DFT results

compound	symmetry	functional	volume [Å³/atom]
Rb2CdI4	I4/mmm	DFT (PBE)	49.0